{"formula": "reaction Ru(PhEt)(chd)* → Ru(cyclo[C(CHCH3)CHCHCHCHCH])(chd)* + H* on Ru(0001) precovered with 10.1 H per nm²", "case": "1.59 nm² cell, PhEt: ethylbenzene, chd: 1,3-cyclohexadiene", "xc": "harmonic transition-state theory on optB88-vdW//rev-vdW-DF2", "remark": "the same calculation in rev-vdW-DF2 missed its lab check on clean surfaces' barriers; the search may have missed a lower arrangement of the layer; may be too fast, as any rise to the separated fragments isn't counted", "log10 of the forward rate constant in s⁻¹ (200 °C)": 9.7, "log10 of the forward rate constant in s⁻¹ (300 °C)": 10.3, "log10 of the forward rate constant in s⁻¹ (400 °C)": 10.8}
{"formula": "cleavage of CHCHCHCHCHC* into CHCHCHCHC* and CH* on γ-TiAl(110) terminated by Al", "xc": "harmonic transition-state theory on rev-vdW-DF2", "remark": "this method missed its lab check on barriers", "log10 of the forward rate constant in s⁻¹ (200 °C)": 6.7, "log10 of the forward rate constant in s⁻¹ (300 °C)": 7.8, "log10 of the forward rate constant in s⁻¹ (400 °C)": 8.6, "log10 of the backward rate constant in s⁻¹ (300 °C, per site at unit coverages)": -0.5}
{"formula": "reaction Ni(EtCp)2* + H* → Ni(EtCp)* + EtCpH* on Ni/Si-terminated NiSi(111)", "case": "EtCpH: 1-ethylcyclopentadiene", "xc": "harmonic transition-state theory on rev-vdW-DF2", "remark": "this method missed its lab check on barriers; the path may rise further; only an estimate, as no saddle converged", "log10 of the forward rate constant in s⁻¹ (200 °C, per site at unit coverages)": -6.5, "log10 of the forward rate constant in s⁻¹ (300 °C, per site at unit coverages)": -3.1, "log10 of the forward rate constant in s⁻¹ (400 °C, per site at unit coverages)": -0.6, "log10 of the backward rate constant in s⁻¹ (300 °C, per site at unit coverages)": -22.0}
{"formula": "the reaction AlH2Cl* → AlHCl* + H* on Al-terminated RuAl(100)", "xc": "harmonic transition-state theory on r²SCAN+rVV10//rev-vdW-DF2", "remark": "the same calculation in rev-vdW-DF2 missed its lab check on barriers", "log10 of the forward rate constant in s⁻¹ (200 °C)": 0.2, "log10 of the forward rate constant in s⁻¹ (300 °C)": 2.5, "log10 of the forward rate constant in s⁻¹ (400 °C)": 4.1, "log10 of the backward rate constant in s⁻¹ (300 °C, per site at unit coverages)": 10.0, "log10 of the reaction probability per collision from the gas (300 °C)": 0.0}
{"formula": "*Si₂H₆ → *SiH₃SiH₂ + *H on (CH₃)₃CN*-precovered Mo(110), 1.7 (CH₃)₃CN* nm⁻²", "case": "surface cell area 1.75 nm²", "xc": "harmonic transition-state theory on rev-vdW-DF2", "remark": "this method missed its lab check on clean surfaces' barriers; an adsorbed state may be short-lived; only a state on top of the layer, and a chemisorbed one may have been missed; it may split as it lands; the saddle is mainly another motion than the bond's breaking", "log10 of the forward rate constant in s⁻¹ (200 °C)": 11.2, "log10 of the forward rate constant in s⁻¹ (300 °C)": 11.3, "log10 of the forward rate constant in s⁻¹ (400 °C)": 11.3}
{"formula": "HCN* dissociation to CH* + N* on the NiAl(110) surface exposing both Al and Ni", "xc": "harmonic transition-state theory on optB88-vdW//rev-vdW-DF2", "remark": "the same calculation in rev-vdW-DF2 missed its lab check on barriers", "log10 of the forward rate constant in s⁻¹ (200 °C)": -0.2, "log10 of the forward rate constant in s⁻¹ (300 °C)": 2.0, "log10 of the forward rate constant in s⁻¹ (400 °C)": 3.6, "log10 of the backward rate constant in s⁻¹ (300 °C, per site at unit coverages)": 0.3, "log10 of the reaction probability per collision from the gas (300 °C)": -4.9}
{"formula": "reaction CoCp(CO)* → Co(CO)* + (Cp)* on Co(0001)", "xc": "harmonic transition-state theory on rev-vdW-DF2", "remark": "this method missed its lab check on barriers; the saddle has no imaginary mode on a rigid slab; the barrier may be far too high, as the path may not begin at the reactant's lowest pose", "log10 of the forward rate constant in s⁻¹ (200 °C)": 6.7, "log10 of the forward rate constant in s⁻¹ (300 °C)": 7.8, "log10 of the forward rate constant in s⁻¹ (400 °C)": 8.6, "log10 of the backward rate constant in s⁻¹ (300 °C, per site at unit coverages)": 10.3}
{"formula": "MoO₂I₂* → MoOI₂* + O* on the Si-terminated Mo₃Si(110) surface", "xc": "harmonic transition-state theory on RPBE//rev-vdW-DF2", "remark": "it probably has a faster way to split", "log10 of the forward rate constant in s⁻¹ (200 °C)": 6.2, "log10 of the forward rate constant in s⁻¹ (300 °C)": 7.4, "log10 of the forward rate constant in s⁻¹ (400 °C)": 8.3, "log10 of the backward rate constant in s⁻¹ (300 °C, per site at unit coverages)": 6.6, "log10 of the reaction probability per collision from the gas (300 °C)": 0.0}
{"formula": "the reaction SiClN(CH3)2* → N(CH3)2* + SiCl* on Si-terminated TaSi2(10-12)", "xc": "harmonic transition-state theory on r²SCAN+rVV10//rev-vdW-DF2", "remark": "the same calculation in rev-vdW-DF2 missed its lab check on barriers", "log10 of the forward rate constant in s⁻¹ (200 °C)": 8.5, "log10 of the forward rate constant in s⁻¹ (300 °C)": 9.3, "log10 of the forward rate constant in s⁻¹ (400 °C)": 9.9, "log10 of the backward rate constant in s⁻¹ (300 °C, per site at unit coverages)": 6.9}
{"formula": "reaction Rh(EtCp)* → Rh(cyclo[C(CHCH3)CHCHCHCH])* + H* on Rh(111)", "xc": "harmonic transition-state theory on r²SCAN+rVV10//rev-vdW-DF2", "remark": "the same calculation in rev-vdW-DF2 missed its lab check on barriers; the slab's lower magnetic state isn't used", "log10 of the forward rate constant in s⁻¹ (200 °C)": 5.7, "log10 of the forward rate constant in s⁻¹ (300 °C)": 6.9, "log10 of the forward rate constant in s⁻¹ (400 °C)": 7.7, "log10 of the backward rate constant in s⁻¹ (300 °C, per site at unit coverages)": 2.6}
{"formula": "the reaction MoCp2(NH)* + H* → MoCp(NH)* + CpH* on Mo/N-terminated β-Mo2N(001)", "xc": "harmonic transition-state theory on rev-vdW-DF2", "remark": "this method missed its lab check on barriers; the program warned about an electronic state; a lower path, on which other bonds change too, may exist", "log10 of the forward rate constant in s⁻¹ (200 °C, per site at unit coverages)": -1.0, "log10 of the forward rate constant in s⁻¹ (300 °C, per site at unit coverages)": 1.7, "log10 of the forward rate constant in s⁻¹ (400 °C, per site at unit coverages)": 3.5}
{"formula": "formation of Ta(HBr)(NH)* from Ta(NH₂)Br* on the N-terminated (101̄1) facet of ε-phase TaN", "xc": "harmonic transition-state theory on RPBE//rev-vdW-DF2", "remark": "only an estimate, as no saddle converged", "log10 of the forward rate constant in s⁻¹ (200 °C)": -13.0, "log10 of the forward rate constant in s⁻¹ (300 °C)": -8.3, "log10 of the forward rate constant in s⁻¹ (400 °C)": -4.9, "log10 of the backward rate constant in s⁻¹ (300 °C)": 8.8}
{"formula": "the reaction H2* → 2 H* on Co/Si-terminated CoSi(100)", "xc": "harmonic transition-state theory on RPBE//rev-vdW-DF2", "log10 of the forward rate constant in s⁻¹ (200 °C)": 9.1, "log10 of the forward rate constant in s⁻¹ (300 °C)": 9.8, "log10 of the forward rate constant in s⁻¹ (400 °C)": 10.4, "log10 of the backward rate constant in s⁻¹ (300 °C, per site at unit coverages)": 11.6, "log10 of the reaction probability per collision from the gas (300 °C)": -1.6}
{"formula": "SiI₂CH₂CHCH₂(a) → CH₂CHCH₂(a) + SiI₂(a) at the Si-terminated CoSi₂(111) surface", "xc": "harmonic transition-state theory on optB88-vdW//rev-vdW-DF2", "remark": "the same calculation in rev-vdW-DF2 missed its lab check on barriers", "log10 of the forward rate constant in s⁻¹ (200 °C)": 8.9, "log10 of the forward rate constant in s⁻¹ (300 °C)": 9.8, "log10 of the forward rate constant in s⁻¹ (400 °C)": 10.4, "log10 of the backward rate constant in s⁻¹ (300 °C, per site at unit coverages)": 10.8}
{"formula": "the reaction Ti(C2H4)CpCl2* → TiCpCl2* + C2H4* on Al-terminated Al3Ti(110)", "xc": "harmonic transition-state theory on RPBE//rev-vdW-DF2", "log10 of the forward rate constant in s⁻¹ (200 °C)": 13.0, "log10 of the forward rate constant in s⁻¹ (300 °C)": 13.1, "log10 of the forward rate constant in s⁻¹ (400 °C)": 13.1, "log10 of the backward rate constant in s⁻¹ (300 °C, per site at unit coverages)": 6.4}
{"formula": "IrI₃* dissociation to IrI₂* + I* on the IrAl(110) surface exposing both Al and Ir", "xc": "harmonic transition-state theory on r²SCAN+rVV10//rev-vdW-DF2", "remark": "the same calculation in rev-vdW-DF2 missed its lab check on barriers", "log10 of the forward rate constant in s⁻¹ (200 °C)": 11.5, "log10 of the forward rate constant in s⁻¹ (300 °C)": 11.6, "log10 of the forward rate constant in s⁻¹ (400 °C)": 11.7, "log10 of the backward rate constant in s⁻¹ (300 °C, per site at unit coverages)": 7.5}
{"formula": "reaction Al(iPr-amd)(CH3)* → Al(CH3)* + iPr-amd* on Al-terminated θ-CuAl2(001)", "case": "iPr-amd: N,N'-diisopropylacetamidinate", "xc": "harmonic transition-state theory on rev-vdW-DF2", "remark": "this method missed its lab check on barriers; the saddle has no imaginary mode on a rigid slab", "log10 of the forward rate constant in s⁻¹ (200 °C)": 2.7, "log10 of the forward rate constant in s⁻¹ (300 °C)": 4.4, "log10 of the forward rate constant in s⁻¹ (400 °C)": 5.7, "log10 of the backward rate constant in s⁻¹ (300 °C, per site at unit coverages)": 2.6}
{"formula": "the reaction CH3CHOH* → CH2CHOH* + H* on Ir(111)", "xc": "harmonic transition-state theory on optB88-vdW//rev-vdW-DF2", "remark": "the same calculation in rev-vdW-DF2 missed its lab check on barriers", "log10 of the forward rate constant in s⁻¹ (200 °C)": 6.5, "log10 of the forward rate constant in s⁻¹ (300 °C)": 7.6, "log10 of the forward rate constant in s⁻¹ (400 °C)": 8.3, "log10 of the backward rate constant in s⁻¹ (300 °C, per site at unit coverages)": 5.9}
{"formula": "reaction Me-amd* + O* → CH3NC(CH3)NCH2* + OH* on Ni(111)", "case": "Me-amd: N,N'-dimethylacetamidinate", "xc": "harmonic transition-state theory on r²SCAN+rVV10//rev-vdW-DF2", "remark": "the same calculation in rev-vdW-DF2 missed its lab check on barriers", "log10 of the forward rate constant in s⁻¹ (200 °C, per site at unit coverages)": 0.8, "log10 of the forward rate constant in s⁻¹ (300 °C, per site at unit coverages)": 2.8, "log10 of the forward rate constant in s⁻¹ (400 °C, per site at unit coverages)": 4.1, "log10 of the backward rate constant in s⁻¹ (300 °C, per site at unit coverages)": 1.5}
{"formula": "reaction AlCpCl* → Al(Cp)* + Cl* on Al/Co-terminated CoAl(110)", "xc": "harmonic transition-state theory on optB88-vdW//rev-vdW-DF2", "remark": "the same calculation in rev-vdW-DF2 missed its lab check on barriers", "log10 of the forward rate constant in s⁻¹ (200 °C)": 3.0, "log10 of the forward rate constant in s⁻¹ (300 °C)": 4.6, "log10 of the forward rate constant in s⁻¹ (400 °C)": 5.8, "log10 of the backward rate constant in s⁻¹ (300 °C, per site at unit coverages)": 5.6}
{"formula": "reaction Ti(cyclo[CCHCHCHCH])* → Ti* + cyclo[CCHCHCHCH]* on Si-terminated C54-TiSi2(111) precovered with 2.2 Ti(Cp) per nm²", "case": "surface cell area 1.82 nm²", "xc": "harmonic transition-state theory on optB88-vdW//rev-vdW-DF2", "remark": "the same calculation in rev-vdW-DF2 missed its lab check on clean surfaces' barriers; only an estimate, as no saddle converged", "log10 of the forward rate constant in s⁻¹ (200 °C)": -7.5, "log10 of the forward rate constant in s⁻¹ (300 °C)": -3.8, "log10 of the forward rate constant in s⁻¹ (400 °C)": -1.2}
{"formula": "elementary step *W(CH₃C(CH₂)(CH₃)N)((CH₃)₃CN) → *W((CH₃)₃CN) + *CH₃C(CH₂)(CH₃)N over W(110)", "xc": "harmonic transition-state theory on RPBE//rev-vdW-DF2", "remark": "a ligand is bound by another atom than usual", "log10 of the forward rate constant in s⁻¹ (200 °C)": 10.2, "log10 of the forward rate constant in s⁻¹ (300 °C)": 10.9, "log10 of the forward rate constant in s⁻¹ (400 °C)": 11.5}
{"formula": "reaction of adsorbed W(CH₃)₆ with adsorbed H to form adsorbed W(CH₃)₅ and adsorbed CH₄ on the Si-terminated (112) surface of WSi₂ in the tetragonal structure", "xc": "harmonic transition-state theory on RPBE//rev-vdW-DF2", "log10 of the forward rate constant in s⁻¹ (200 °C, per site at unit coverages)": -1.7, "log10 of the forward rate constant in s⁻¹ (300 °C, per site at unit coverages)": 0.7, "log10 of the forward rate constant in s⁻¹ (400 °C, per site at unit coverages)": 2.3, "log10 of the backward rate constant in s⁻¹ (300 °C, per site at unit coverages)": -4.6}
{"formula": "Ti(NH₃)Cl₂* dissociation to Ti(NH₃)Cl* + Cl* on the TiN(100) surface exposing both N and Ti", "xc": "harmonic transition-state theory on r²SCAN+rVV10//rev-vdW-DF2", "remark": "the same calculation in rev-vdW-DF2 missed its lab check on barriers", "log10 of the forward rate constant in s⁻¹ (200 °C)": 1.7, "log10 of the forward rate constant in s⁻¹ (300 °C)": 3.7, "log10 of the forward rate constant in s⁻¹ (400 °C)": 5.0}